Within HSE06, a defect pair of Mg at the Al position and Mg at the Al position in aluminum nitride (charge +1, spin 3/2, about C1 symmetry, nucleus: N with 3 Al at 1.90 to 1.93 Å and 1 Mg at 2.12 Å, 3.27 Å from the atom with the most spin) is found to have a principal component of A(¹⁴N) with the smallest absolute value of -4.43 MHz, an intermediate-magnitude principal value of the ¹⁴N hyperfine tensor of -4.76 MHz, a ¹⁴N HFC tensor principal value of greatest magnitude of 24.5 MHz and a core-polarization contribution to the ¹⁴N isotropic hyperfine coupling constant of -9.74 MHz.
Fe on Ga's site next to Li on Ga's site in wurtzite GaN in P63mc (charge 0, spin 5/2, about C1 symmetry, nucleus: N with 3 Ga at 1.94 to 1.96 Å and 1 Li at 2.30 Å, 3.84 Å from the atom with the most spin) was studied in HSE06 (remark: the ground state is unsure; may be spin-contaminated), where its principal component of A(¹⁴N) with the smallest absolute value equals -1.78 MHz, its intermediate-magnitude principal value of the ¹⁴N hyperfine tensor equals -1.90 MHz, its ¹⁴N HFC tensor principal value of greatest magnitude equals 19.9 MHz and its core-polarization contribution to the ¹⁴N isotropic hyperfine coupling constant equals -7.31 MHz.